Calculations on the 193Ir Mössbauer effect in LaIrBr [P-3m1, no. 164] with r²SCAN+rVV10 yield a QS(Ir) of 2.55 mm/s, an iridium electric field gradient (Vzz) of 16.5 ×10²¹ V/m² and an Ir quadrupolar asymmetry parameter ηQ of 0.00.
With r²SCAN, we obtain for the 193Ir Mössbauer spectrum of Heusler Ir2MnAl [Fm-3m] a QS(Ir) of 0.23 mm/s, an iridium electric field gradient (Vzz) of 1.52 ×10²¹ V/m² and an Ir quadrupolar asymmetry parameter ηQ of 0.00.
Calculations on the 193Ir Mössbauer spectrum of Sr2IrZn3Ge4 [P-4m2] with r²SCAN yield a QS(Ir) of -0.80 mm/s, an iridium electric field gradient (Vzz) of -5.19 ×10²¹ V/m² and an Ir quadrupolar asymmetry parameter ηQ of 0.00.
With r²SCAN, we obtain for the 197Au Mössbauer effect in MgMnAu2 [P4/mmm, no. 123] a QS(Au) of -0.02 mm/s.
Calculations on the 193Ir Mössbauer effect in La2IrAgZn [P2_1/m, no. 11] with r²SCAN yield a QS(Ir) of -5.56 mm/s, an iridium electric field gradient (Vzz) of -34.4 ×10²¹ V/m² and an Ir quadrupolar asymmetry parameter ηQ of 0.55.
With r²SCAN, we obtain for the 193Ir Mössbauer spectrum of ZrIrIn5 [P4/mmm] a QS(Ir) of 0.97 mm/s, an iridium electric field gradient (Vzz) of 6.31 ×10²¹ V/m² and an Ir quadrupolar asymmetry parameter ηQ of 0.00.
With r²SCAN, we obtain for the 193Ir Mössbauer effect in WIr [P4/mmm, no. 123] a QS(Ir) of -0.82 mm/s, an iridium electric field gradient (Vzz) of -5.33 ×10²¹ V/m² and an Ir quadrupolar asymmetry parameter ηQ of 0.00.
Calculations on the 193Ir Mössbauer spectrum of K3IrO4 [I4/mmm] with r²SCAN yield a QS(Ir) of 4.12 mm/s, an iridium electric field gradient (Vzz) of 26.7 ×10²¹ V/m² and an Ir quadrupolar asymmetry parameter ηQ of 0.00.
With r²SCAN, we obtain for the 193Ir Mössbauer effect in BaIr2Ga2B [P4/mmm, no. 123] a QS(Ir) of 3.22 mm/s, an iridium electric field gradient (Vzz) of 20.8 ×10²¹ V/m² and an Ir quadrupolar asymmetry parameter ηQ of 0.16.
Calculations on the 193Ir Mössbauer spectrum of LaIrPtGe2 [P4/nmm] with r²SCAN yield a QS(Ir) of -0.33 mm/s, an iridium electric field gradient (Vzz) of -2.13 ×10²¹ V/m² and an Ir quadrupolar asymmetry parameter ηQ of 0.00.
With r²SCAN, we obtain for the 197Au Mössbauer effect in Hf3AuN [Cmcm, no. 63] a QS(Au) of 3.96 mm/s, a gold electric field gradient (Vzz) of 35.6 ×10²¹ V/m² and an Au quadrupolar asymmetry parameter ηQ of 0.55.
With r²SCAN, we obtain for the 193Ir Mössbauer effect in Sc4IrCu3 [R-3m, no. 166] a QS(Ir) of 0.06 mm/s, an iridium electric field gradient (Vzz) of 0.38 ×10²¹ V/m² and an Ir quadrupolar asymmetry parameter ηQ of 0.00.
With r²SCAN, we obtain for the 197Au Mössbauer effect in Pd3AuSb6Te2 [R-3, no. 148] a QS(Au) of -0.25 mm/s, a gold electric field gradient (Vzz) of -2.38 ×10²¹ V/m² and an Au quadrupolar asymmetry parameter ηQ of 0.00.
Calculations on the 197Au Mössbauer effect in PdAu2 [I4/mmm, no. 139] with r²SCAN yield a QS(Au) of -0.05 mm/s, a gold electric field gradient (Vzz) of -0.47 ×10²¹ V/m² and an Au quadrupolar asymmetry parameter ηQ of 0.00.
Calculations on the 197Au Mössbauer spectrum of Zr2PdAu [P4/mmm] with r²SCAN yield a QS(Au) of -1.86 mm/s, a gold electric field gradient (Vzz) of -17.5 ×10²¹ V/m² and an Au quadrupolar asymmetry parameter ηQ of 0.00.
Calculations on the 193Ir Mössbauer effect in La2IrPdP2 [P-6m2, no. 187] with r²SCAN yield a QS(Ir) of 5.58 mm/s, an iridium electric field gradient (Vzz) of 36.2 ×10²¹ V/m² and an Ir quadrupolar asymmetry parameter ηQ of 0.00.
Calculations on the 193Ir Mössbauer spectrum of CrFeIr2 [Pmmm] with r²SCAN yield a QS(Ir) of 1.98 mm/s, an iridium electric field gradient (Vzz) of 12.8 ×10²¹ V/m² and an Ir quadrupolar asymmetry parameter ηQ of 0.06.
Calculations on the 193Ir Mössbauer effect in Ni2IrZn8 [Cmmm, no. 65] with r²SCAN yield a QS(Ir) of 2.79 mm/s, an iridium electric field gradient (Vzz) of 16.3 ×10²¹ V/m² and an Ir quadrupolar asymmetry parameter ηQ of 0.85.
With r²SCAN, we obtain for the 193Ir Mössbauer effect in Nb14IrGa [Cmmm, no. 65] a QS(Ir) of 2.12 mm/s, an iridium electric field gradient (Vzz) of 13.6 ×10²¹ V/m² and an Ir quadrupolar asymmetry parameter ηQ of 0.26.
Calculations on the 197Au Mössbauer spectrum of Sr4AuIn [Pnma] with r²SCAN yield a QS(Au) of -1.36 mm/s, a gold electric field gradient (Vzz) of -12.7 ×10²¹ V/m² and an Au quadrupolar asymmetry parameter ηQ of 0.20.
With r²SCAN, we obtain for the 193Ir Mössbauer effect in Fe2Ni3Ir [P2_1/m, no. 11] a QS(Ir) of 0.35 mm/s, an iridium electric field gradient (Vzz) of 2.24 ×10²¹ V/m² and an Ir quadrupolar asymmetry parameter ηQ of 0.36.
Calculations on the 193Ir Mössbauer effect in ScIr2Si [Cmcm, no. 63] with r²SCAN yield a QS(Ir) of 2.31 mm/s, an iridium electric field gradient (Vzz) of 13.9 ×10²¹ V/m² and an Ir quadrupolar asymmetry parameter ηQ of 0.70.
With r²SCAN, we obtain for the 193Ir Mössbauer effect in Dy5Ir4Si10 [P4/mbm, no. 127] a QS(Ir) of -1.28 mm/s, an iridium electric field gradient (Vzz) of -7.82 ×10²¹ V/m² and an Ir quadrupolar asymmetry parameter ηQ of 0.62.
Calculations on the 197Au Mössbauer effect in MgAu4Zn2 [I4/mmm, no. 139] with r²SCAN yield a QS(Au) of 2.79 mm/s, a gold electric field gradient (Vzz) of 23.7 ×10²¹ V/m² and an Au quadrupolar asymmetry parameter ηQ of 0.83.
Calculations on the 197Au Mössbauer spectrum of Au2PdSn [P4/mmm] with r²SCAN yield a QS(Au) of -1.29 mm/s, a gold electric field gradient (Vzz) of -12.2 ×10²¹ V/m² and an Au quadrupolar asymmetry parameter ηQ of 0.01.
Calculations on the 193Ir Mössbauer spectrum of Nb2MoIr [P4/mmm] with r²SCAN yield a QS(Ir) of -3.78 mm/s, an iridium electric field gradient (Vzz) of -24.5 ×10²¹ V/m² and an Ir quadrupolar asymmetry parameter ηQ of 0.00.
With r²SCAN, we obtain for the 193Ir Mössbauer spectrum of Rh12IrPt3 [P4/mmm] a QS(Ir) of -0.30 mm/s, an iridium electric field gradient (Vzz) of -1.97 ×10²¹ V/m² and an Ir quadrupolar asymmetry parameter ηQ of 0.00.
With r²SCAN, we obtain for the 193Ir Mössbauer effect in Cr2CoIr [Pmm2, no. 25] a QS(Ir) of -1.63 mm/s, an iridium electric field gradient (Vzz) of -9.35 ×10²¹ V/m² and an Ir quadrupolar asymmetry parameter ηQ of 0.90.
With r²SCAN, we obtain for the 197Au Mössbauer effect in Ti12AuIn3 [P4/mmm, no. 123] a QS(Au) of 0.25 mm/s, a gold electric field gradient (Vzz) of 2.34 ×10²¹ V/m² and an Au quadrupolar asymmetry parameter ηQ of 0.00.
With r²SCAN, we obtain for the 193Ir Mössbauer effect in Ca2IrC [P4/mmm, no. 123] a QS(Ir) of -13.69 mm/s, an iridium electric field gradient (Vzz) of -88.8 ×10²¹ V/m² and an Ir quadrupolar asymmetry parameter ηQ of 0.00.
With r²SCAN+rVV10, we obtain for the 197Au Mössbauer effect in Au2UI8 [P-1, no. 2] a QS(Au) of 1.83 mm/s, a gold electric field gradient (Vzz) of 16.2 ×10²¹ V/m² and an Au quadrupolar asymmetry parameter ηQ of 0.64.
With r²SCAN, we obtain for the 193Ir Mössbauer effect in IrCu5Zn6 [Cmmm, no. 65] a QS(Ir) of -0.75 mm/s, an iridium electric field gradient (Vzz) of -4.87 ×10²¹ V/m² and an Ir quadrupolar asymmetry parameter ηQ of 0.04.